## Zr5AgIn3 [P63/mcm], neutral In-on-Ag antisite, 36-atom cell, from the pure elements
r2SCAN+SOC results
formation energy: -0.80 eV

## Al6CuPt [P4/mmm], neutral Cu(Al) center (site 1 of 3), 32-atom cell, μ_i = μ_i(pure element)
DFT (PBEsol) results
formation energy: 0.14 eV

## Sc2Ni3Si [P63/mmc], neutral Ni vacancy, 36-atom cell, from the pure elements
MACE-MPA-0 (machine-learned potential) results
formation energy: 2.06 eV

## ordered Ge0.6Si0.4 [I-4m2], neutral V(Si) center (site 2 of 2), silicon-rich, 30 atoms/cell
DFT (r2SCAN) results
formation energy: 3.10 eV

## Sn3Au6Pd7 [P4/mmm], neutral C(i) center, 32-atom cell, μ_i = μ_i(pure element)
hybrid DFT (HSE06) results
remark: doubtful: it includes the strain energy of another functional's geometry
formation energy: 4.63 eV

## Pt2IrRuLa8 [P2/m], neutral Ru(i) center, 24-atom cell, μ_i = μ_i(pure element)
vdW-DF-cx results
remark: doubtful: it includes the strain energy of another functional's geometry
formation energy: -0.54 eV

## HfPdZn4 [P6/mmm], neutral N interstitial, 36-atom cell, from the pure elements
r2SCAN+SOC results
remark: doubtful: it includes the strain energy of another functional's geometry
formation energy: -0.61 eV

## Sc2Pd2Ag [P4/mbm], neutral B interstitial, 30-atom cell, from the pure elements
r2SCAN+SOC results
remark: doubtful: it includes the strain energy of another functional's geometry
formation energy: 1.03 eV

## K2ZrTaO6 [Fm-3m], neutral N interstitial, 30-atom cell, from the pure elements
PET-MAD-S 1.6 (machine-learned potential) results
formation energy: 0.23 eV

## In2GaN3 [R3], neutral Ga vacancy (site 2 of 2), 24-atom cell, from the pure elements
hybrid DFT (HSE06) results
remark: doubtful: it includes the strain energy of another functional's geometry
formation energy: 7.43 eV

## Ni4PdV [F-43m], neutral N(i) center, 24-atom cell, μ_i = μ_i(pure element)
DFT (PBEsol) results
formation energy: 0.81 eV

## Ca8AuBi5 [I-4], neutral Bi vacancy (site 1 of 2), 28-atom cell, from the pure elements
DFT (r2SCAN) results
formation energy: 2.85 eV